compound, case, theory, remark, ⁶⁷Zn C_Q [MHz]
a-InGaZnO4 (cooling rate 270 K/ps), "Zn atom (bonded to 4 O; 3.92 Å from the defect) at an O vacancy (charge +2; the missing O was bonded to 1 In and 2 Ga; nearest metals Ga at 2.1 Å, In at 2.2 Å, Ga at 2.4 Å, Zn at 3.0 Å and Ga at 3.0 Å)", LAK on r²SCAN geometries, "such values missed their lab check; a learned potential made the glass; includes a lasting rearrangement of the glass; the sign means little, as η is near 1", -22.9